DFT results

compound & space group & system & theory & remark & CBM effective mass [m₀] \\
\hline
CsN$_2$V & #227 & - & SG4 & - & 0.21 \\
BaSrPb4O6 & Amm2 & on the lattice of BaSrSn4O6 & hybrid DFT (HSE06) & - & 0.31 \\
C28H22O2S4 & P21/c & at 0.5 GPa & HSE06+D3(BJ) & doubtful: the cell isn't fully relaxed & 2.70 \\
alpha-O$_7$V$_2$Zn$_2$ & - & at 4.5 GPa & DFT (PBEsol) & - & 1.34 \\
AsFO & #9 & +3% biaxial strain in the (100) plane, other dimensions held & PBEsol+D3 & - & 0.86 \\
As$_2$CdLaLi & #156 & -1.5% biaxial strain in the (0001) plane & hybrid DFT (HSE06) & - & 0.40 \\
cubic double perovskite Ba$_2$BiO$_6$Ta & - & at 10 GPa & MVS & doubtful & 1.04 \\
ordered Ba$_{0.25}$Sr$_{0.75}$S & #123 & - & MS0 & - & 0.46 \\
Al$_3$Ga$_3$S$_6$Se$_2$Te & #8 & +2% biaxial strain in the (001) plane & TASK & - & 0.46 \\
ordered Mg$_{0.5}$Zn$_{0.5}$Se & #160 & +0.8% biaxial strain in the (10-10) plane & DFT (r2SCAN) & - & 0.16 \\
C$_{20}$H$_{14}$N$_4$ & #2 & at 3 GPa & rVV10 & - & 1.60 \\
I$_4$Rb$_2$S & #139 & - & AM05 & - & 0.58 \\
BaKP & #216 & - & DFT (PBEsol) & - & 0.25 \\
ordered K$_{0.6}$Na$_{0.4}$Br & #139 & - & DFT (PBEsol) & - & 0.36 \\
Ag$_2$AlF$_6$Na & #225 & - & hybrid DFT (HSE06) & - & 0.51 \\
GeIn$_2$S$_5$ & #1 & - & SCAN & - & 0.31 \\
C$_{10}$H$_4$Cl$_2$N$_2$S & #2 & at 1.5 GPa & mTASK & doubtful & 2.42 \\
C5H5Cl3Ti & P21/m & at 2 GPa & DFT (r2SCAN) & doubtful & 3.51 \\
C$_{10}$H$_{10}$O$_2$S$_2$ & #15 & +1.5% biaxial strain in the (010) plane, other dimensions held & rVV10 & - & 2.65 \\
C6Br6 & P21/c & +1.5% biaxial strain in the (100) plane, other dimensions held & r2SCAN+D3(BJ) & - & 0.62 \\
NS & #14 & - & AK13 & doubtful & 3.44 \\
Cs2GeCl5Br & I4mm & - & DFT (PBEsol) & - & 0.55 \\
Ge$_7$S$_2$SeTe$_4$ & #160 & +1.6% biaxial strain in the (0001) plane & DFT (r2SCAN) & doubtful: the result may have an error that comes from the set-up or the analysis & 0.27 \\
GaInO$_3$ & #169 & -2% uniaxial strain along [0001] & DFT (r2SCAN) & - & 0.33 \\